First-principles data

1. (2×2)-O/Ru(0001) (0.25 ML, hcp hollow), surface Ru atom (bonded to 9 Ru, and to Br of the adsorbate; 1.2 Å below the adsorbate-free surface's top heavy atom; one of 2 alike) beside reacted TiBr4 (split into Br3Ti (on O and Ru) and Br (on Ru)), at a coverage of 0.99/nm²: RPBE ΔSCF on r2SCAN+rVV10 geometries (remark: its lab check passed, but had no case like this; other products may be lower) Ru 3d5/2 BE (vs. E<sub>F</sub>, one-point calibration to experiment) 279.60 eV, Ru 3d5/2 binding energy shift relative to the substrate peak -0.40 eV